Calculated properties

crystal, space group, system, expt., method, calculated smallest direct gap [eV]
SnTe, Pnma, at 1 GPa, SnTe (Fm-3m) at ambient pressure: band gap 0.18 eV, HSE06, 0.867
Rb2TeO4, I-42m, -, -, HSE12s, 5.222